Computed values

HSE06 on r²SCAN+rVV10 geometries run on antipolar Pbca-ZrO₂ with 12.5% of the host cations replaced by aluminum and 3.12% of the oxygen sites left vacant to compensate, on a (111) polar-phase template at +2% epitaxial strain, in its own energetically favored orientation, one Zr₂₈Al₄O₆₂ quasirandom configuration (remark: not checked against measurements; the polar phase is strongly distorted; the antipolar phase is strongly distorted) finished: highest occupied level relative to that of the polar Pca2_1 film, aligned at the anions = 0.05 eV, lowest unoccupied level relative to that of the polar Pca21 film, aligned at the anions = -0.14 eV
HSE06 on r²SCAN+rVV10 geometries run on antipolar Pbca-Hf₀.₅Zr₀.₅O₂ with 6.25% of the host cations replaced by magnesium and 3.12% of the oxygen sites left vacant to compensate, on a (111) polar-phase template at -2% epitaxial strain, in its own energetically favored orientation, one Hf₁₅Zr₁₅Mg₂O₆₂ quasirandom configuration (remark: not checked against measurements) finished: highest occupied level relative to that of the polar Pca2_1 film, aligned at the anions = -0.09 eV, lowest unoccupied level relative to that of the polar Pca21 film, aligned at the anions = -0.21 eV